{"compound": "α-quartz SiO₂", "space_group": "P3₂21, trigonal", "system": "hydrogen interstitial next to a substitutional fluorine impurity at the oxygen site (Hᵢ–F_O), charge 0, C1 symmetry, local vibrational mode: the 3rd highest of 4, mainly a stretch of Si-F, in a phonon gap", "method": "r2SCAN", "remark": "its lab check passed, but had no case like this", "wave number within the harmonic approximation [1/cm]": 926, "ω_harm (²⁸Si → ³⁰Si at one Si 1.58 Å from defect F) [1/cm]": 913}
{"compound": "hydroxyl-terminated monoclinic HfO₂(1̄11) with 2.3 terminal and 2.3 bridged OH per nm²", "system": "band of the Hf-O stretch of OH bonded to Hf (one mode per cell) at the reacting site before the step O-H* + WF6 → O-WF5* + HF, 1.3 nm² per periodic cell", "method": "r2SCAN+rVV10", "remark": "such values missed their lab check in r2SCAN+rVV10; less sure, as it couples to atoms that were held", "wave number (harmonic) [1/cm]": 540}
{"compound": "H-terminated Si(001)-(2×1)", "system": "band of the bend of SiH bonded to two Si (the higher in wavenumber of 2 such; one mode per cell) at the reacting site after the step H* + H* → H2(g) (with both atoms from the first of two neighbouring top atoms that aren't dimerised (SiH-H and SiH-H); each site atom also has an outer H), 2.4 nm² per periodic cell", "method": "rev-vdW-DF2", "remark": "the product may have lower forms", "wave number (harmonic) [1/cm]": 628}
{"compound": "ZnSe", "system": "hydrogen interstitial (Hᵢ), charge +1, C3v symmetry, local vibrational mode: the 2nd highest of 2, a bend or wag of H across its bond to Se, 2-fold degenerate", "method": "r2SCAN", "wave number within the harmonic approximation [1/cm]": 358, "harmonic mode frequency ω (64-site supercell, Brillouin zone sampled at one point) [1/cm]": 374}
{"compound": "4H-SiC", "space_group": "P6₃mc, hexagonal", "system": "oxygen interstitial next to a substitutional beryllium impurity at the silicon site (Oᵢ–Be_Si), 4H polytype, charge -2, Cs symmetry, local vibrational mode: the 3rd highest of 5, mostly of atoms other than the defect's O and Be, in a phonon gap", "method": "r2SCAN", "remark": "its lab check passed, but had no case like this", "wave number within the harmonic approximation [1/cm]": 697, "harmonic vibrational frequency with ¹⁸O substituted for ¹⁶O at the defect O atom [1/cm]": 696}
{"compound": "beta-Si3N4", "space_group": "P63/m", "system": "Mg on Si's site next to Si on N's site, charge -2, C1 but nearly Cs symmetry, local vibrational mode: the 3rd highest of 4 found about its light atoms, mostly of atoms other than the defect's Mg", "method": "HSE06 at r2SCAN's lattice", "remark": "further local modes may be missing; may lie within the host's longitudinal optical band", "wave number within the harmonic approximation [1/cm]": 1186}
{"compound": "monoclinic ZrO₂", "space_group": "P2₁/c, monoclinic", "system": "nitrogen interstitial (Nᵢ), charge -1, at a 3-fold site of O, C1 symmetry, local vibrational mode: the only one, mainly a stretch of O-N", "method": "HSE06 at r2SCAN's lattice", "remark": "its lab check passed, but had no case like this; the structure may be metastable in r2SCAN", "wave number within the harmonic approximation [1/cm]": 953}
{"compound": "hydroxylated α-Al₂O₃(0001) with a bridging OH density of 15.3 nm⁻²", "system": "loss peak (mostly the O-H stretch of OH bonded to two Al; the lower in wavenumber of 2 such) in the infrared difference spectrum (after less before, reacting groups only, field normal to the surface, 20 cm-1 line width) of the step O-H* + SiMe2(NMe2)2 → O-SiMe2(NMe2)* + HNMe2, 1.4 nm² per periodic cell", "method": "r2SCAN+rVV10", "remark": "such values missed their lab check in r2SCAN+rVV10; the product may have lower forms", "wave number (harmonic) [1/cm]": 3806}
{"compound": "MgO", "system": "hydrogen interstitial (Hᵢ), charge +1, C3v symmetry, local vibrational mode: the 2nd highest of 2, a bend or wag of H across its bond to O, 2-fold degenerate", "method": "r2SCAN", "wave number within the harmonic approximation [1/cm]": 1117, "harmonic wavenumber with deuterium substituted for the hydrogen atom of the defect [1/cm]": 826}
{"compound": "GaAs", "system": "substitutional carbon impurity at the arsenic site (C_As), charge -1, Td symmetry, local vibrational mode: the only one, 3-fold degenerate", "method": "PBEsol at r2SCAN's lattice", "harmonic mode frequency ω (64-site supercell, Brillouin zone sampled at one point) [1/cm]": 557}
{"compound": "(2×1)-reconstructed Ge(100) surface with each dimer capped by one OH and one H and all OH on the same side of the row", "system": "band of the Ge-O stretch of O bonded to Ge and Hf (mixed with the Hf-O stretch of O bonded to Ge and Hf; one mode per cell) at the reacting site after the step O-H* + HfCl4 → O-HfCl3* + HCl, 1.3 nm² per periodic cell", "method": "r2SCAN+rVV10", "remark": "the product may have lower forms", "wave number (harmonic) [1/cm]": 472, "harmonic frequency with H replaced by D [1/cm]": 474}
{"compound": "wurtzite GaN", "space_group": "P63mc", "system": "interstitial H next to interstitial N, charge 0, C1 symmetry, local vibrational mode: the 3rd highest of 8, a bend or wag of H across its bond to N", "method": "HSE06 at r2SCAN's lattice", "wave number within the harmonic approximation [1/cm]": 1134}